Calculated properties

Compound & Symmetry & System & Functional & Remark & Distance from the O atom to its nearest neighbour, Ge (charge +2) [Å] \\
\hline
GeAsSe & Pnna & O interstitial & DD-RSH-CAM & the guest may have taken a host atom's site & 1.77 \\